When 1T-SiTe2 is calculated with hybrid DFT (HSE06), the electronic DOS in a window of about ±0.4 eV centered on the Fermi energy is 0.321 states/eV per atom. When Ga substituting for Al (next to 3 Ag and 9 Al) in AgAl (R-3m) (1 in 16) is calculated with DFT (PBEsol), the electronic DOS in a window of about ±0.4 eV centered on the Fermi energy is 0.279 states/eV per atom. We ran DFT (r2SCAN) on Mg4Ir2GeSi (P-6m2) and found that its electronic DOS in a window of about ±0.4 eV centered on the Fermi energy is 0.255 states/eV per atom. We ran MS1 on a neutral indium-on-lanthanum antisite (14-fold site) in hexagonal La10In3Sb3 (P-62m, hexagonal) (32-atom host supercell) and found that its electronic DOS in a window of about ±0.4 eV centered on the Fermi energy is 1.052 states/eV per atom. When Al substituting for Ga in ZrAuGaSn (Pmmm) (1 in 8) is calculated with hybrid DFT (HSE06), the electronic DOS in a window of about ±0.4 eV centered on the Fermi energy is 0.349 states/eV per atom. When a ruthenium dopant on an iron site (10-fold site) in trigonal Fe2Te (P-3m1, trigonal) (1 out of 16) is calculated with DFT-LDA, the electronic DOS in a window of about ±0.4 eV centered on the Fermi energy is 1.059 states/eV per atom, the near-EF spin polarization is -25.97 %, the total spin moment ms of the cell is 31.8 μB and the largest local magnetic moment (spin contribution) is 2.295 μB. When Si substituting for In in InB4P5 (Imm2) (1 in 5) is calculated with hybrid DFT (HSE06), the electronic DOS in a window of about ±0.4 eV centered on the Fermi energy is 0.081 states/eV per atom. We ran AM05 on Zn2GePbAs4 (Fmm2) and found that its electronic DOS in a window of about ±0.4 eV centered on the Fermi energy is 0.129 states/eV per atom. We ran DFT (PBEsol) on P substituting for N in LaIr2B2N (I4/mmm) (1 in 5) and found that its electronic DOS in a window of about ±0.4 eV centered on the Fermi energy is 0.176 states/eV per atom. We ran r2SCAN+SOC on Si substituting for Nb in NbS (P3m1) (1 in 18) and found that its electronic DOS in a window of about ±0.4 eV centered on the Fermi energy is 0.577 states/eV per atom. We ran HSEsol on a titanium dopant on a vanadium site (13-fold site) in a sheet of V3S2 (with 16.7% titanium) and found that its electronic DOS in a window of about ±0.4 eV centered on the Fermi energy is 0.447 states/eV per atom. We ran hybrid DFT (HSE06) on hexagonal Ti2W3N5 (P-6m2, hexagonal) and found that its electronic DOS in a window of about ±0.4 eV centered on the Fermi energy is 0.211 states/eV per atom. When a neutral antimony vacancy (site 2 of 5) in monoclinic Ga6PSb5 (Pm, monoclinic) (24-atom host supercell) is calculated with vdW-DF3-opt2, the electronic DOS in a window of about ±0.4 eV centered on the Fermi energy is 0.143 states/eV per atom. We ran DFT (PBEsol) on orthorhombic NbSn2 (Fddd, orthorhombic) and found that its electronic DOS in a window of about ±0.4 eV centered on the Fermi energy is 0.528 states/eV per atom, its GH is 52.15 GPa, its polycrystalline Young's modulus (Hill) is 134.9 GPa, its Poisson's ratio (Hill) is 0.293, its speed of sound (longitudinal, polycrystalline) is 4.621 km s⁻¹ and its polycrystalline transverse sound velocity is 2.500 km s⁻¹. We ran mBEEF on Mg substituting for In in Zr2AgIn (I4/mmm) (1 in 8) and found that its electronic DOS in a window of about ±0.4 eV centered on the Fermi energy is 0.934 states/eV per atom. When orthorhombic Ca2Cu4AlGe3 (C222, orthorhombic) is calculated with HSE12s, the electronic DOS in a window of about ±0.4 eV centered on the Fermi energy is 0.342 states/eV per atom. When an antimony dopant on a tin site (site 2 of 3) in monoclinic Mg4Pd2Sn5 (P2/m, monoclinic) (1 out of 15) is calculated with DFT (r2SCAN) (remark: doubtful: the cells may differ in a second way, such as a distortion that only some of them made, so their differences needn't come from the stated change), the electronic DOS in a window of about ±0.4 eV centered on the Fermi energy is 0.374 states/eV per atom. We ran v2-sregTM on an aluminum dopant on a carbon site (site 1 of 3) in monoclinic GeSi12C3 (Cm, monoclinic) (1 out of 6) and found that its electronic DOS in a window of about ±0.4 eV centered on the Fermi energy is 0.136 states/eV per atom. When a lead dopant on a magnesium site in tetragonal MgRu2Al3 (P4/mmm, tetragonal) (1 out of 9) is calculated with optB88-vdW, the electronic DOS in a window of about ±0.4 eV centered on the Fermi energy is 0.266 states/eV per atom. When Zn3Al2Si3N8 (Pm) is calculated with TASK, the electronic DOS in a window of about ±0.4 eV centered on the Fermi energy is 0.087 states/eV per atom. We ran DFT (PBEsol) on a zirconium dopant on a titanium site in tetragonal Ti2FePt (P4/mmm, tetragonal) (1 out of 16) and found that its electronic DOS in a window of about ±0.4 eV centered on the Fermi energy is 0.901 states/eV per atom. When tetragonal Ta2NbW2Mo (I4mm, tetragonal) is calculated with N12, the electronic DOS in a window of about ±0.4 eV centered on the Fermi energy is 0.758 states/eV per atom and the Ta3W2Mo–Nb3W2Mo mixing energy (P4/mmm endmembers as reference) is -0.176 meV per atom. When Lu substituting for W in WAlO4 (Cmmm) (25% Lu) is calculated with rev-vdW-DF2, the electronic DOS in a window of about ±0.4 eV centered on the Fermi energy is 0.135 states/eV per atom. We ran LAK on V2AlC MAX phase and found that its electronic DOS in a window of about ±0.4 eV centered on the Fermi energy is 0.511 states/eV per atom.